r²SCAN predicts that spinel Mg2GeO4 has a κ_L along the highest-κ direction at 300 K (r2SCAN, BTE) of 34.27 W/m-K.
r²SCAN gives orthorhombic CaTiO3 (Pnma) a κ_L along the highest-κ direction at 300 K (r2SCAN, BTE) of 3.38 W/m-K.
r²SCAN gives Nb2 O8 Zn1 Zr1 (P2) a κ_L along the highest-κ direction at 300 K (r2SCAN, BTE) of 4.38 W/m-K.
r2SCAN+D4 gives SiTe (Cmc21) a κ_L along the highest-κ direction at 300 K (r2SCAN, BTE) of 14.19 W/m-K and a relative increase in κ_ph at T = 300 K with all elements monoisotopic (r²SCAN including dispersion forces) of 4.9 %.
r²SCAN gives Cu2 In2 S1 Se3 (C2) a κ_L along the highest-κ direction at 300 K (r2SCAN, BTE) of 6.70 W/m-K.
r2SCAN+rVV10 gives Mg5 Se4 Te1 (I-4m2) a κ_L along the highest-κ direction at 300 K (r2SCAN, BTE) of 13.49 W/m-K.
r2SCAN+rVV10 predicts that InAsSe (Pbam) (temperature: 300) has a κ_L along the highest-κ direction at 300 K (r2SCAN, BTE) of 10.81 W/m-K, an average lattice thermal conductivity κ_L at 300 K without isotope scattering (Boltzmann transport equation, r2SCAN) of 4.47 W/m-K, a four-phonon scattering fraction for heat-carrying modes at 300 K from the Boltzmann transport equation with r2SCAN of 11.0 %, a phonon mean free path at 50% cumulative lattice thermal conductivity at 300 K (BTE, r2SCAN) of 38.1 nm, a phononic thermal conductivity κ_ph parallel to the crystallographic a axis at 300 K from the BTE at the r2SCAN level of 1.01 W/m-K and a lattice thermal conductivity along the b axis at 300 K (BTE, r2SCAN) of 1.39 W/m-K.
r²SCAN predicts that Hf1 S2 (Pnma) has a κ_L along the highest-κ direction at 300 K (r2SCAN, BTE) of 3.09 W/m-K.
r2SCAN+rVV10 gives 4H-SnS2 (P63mc) a κ_L along the highest-κ direction at 300 K (r2SCAN, BTE) of 16.00 W/m-K.
r²SCAN gives CdGa4As4Se (R3m) (temperature: 300) a κ_L along the highest-κ direction at 300 K (r2SCAN, BTE) of 14.36 W/m-K, an average lattice thermal conductivity κ_L at 300 K without isotope scattering (Boltzmann transport equation, r2SCAN) of 11.84 W/m-K, a four-phonon scattering fraction for heat-carrying modes at 300 K from the Boltzmann transport equation with r2SCAN of 13.8 %, a phonon mean free path at 50% cumulative lattice thermal conductivity at 300 K (BTE, r2SCAN) of 56.8 nm, a phononic thermal conductivity κ_ph parallel to the crystallographic a axis at 300 K from the BTE at the r2SCAN level of 14.36 W/m-K and a lattice thermal conductivity along the b axis at 300 K (BTE, r2SCAN) of 14.36 W/m-K.
r²SCAN predicts that O1 P1 Sm1 Zn1 (R-3m) has a κ_L along the highest-κ direction at 300 K (r2SCAN, BTE) of 10.77 W/m-K.
r²SCAN gives SrGeTeO6 (P312) a κ_L along the highest-κ direction at 300 K (r2SCAN, BTE) of 12.34 W/m-K and a r2SCAN gain in phonon thermal conductivity at 300 K with all elements monoisotopic of 1.74 %.